Simulation summary

formula & system & method & remark & isotropic ²⁹Si hyperfine coupling a [MHz] & axial ²⁹Si hyperfine coupling b (A∥ = a + 2b) [MHz] \\
\hline
Si & Si-B pair ($\mathrm{Si_{i}}$–$\mathrm{B_{Si}}$), charge 0, spin 1/2, about Cs symmetry, nucleus: Si with 4 Si at 2.33 to 2.36 Å, 3.25 Å from the atom with the most spin & DFT-HSE06 & this charge is never the stable one; the isotropic part lacks core polarization & -77.8 & -17.7 \\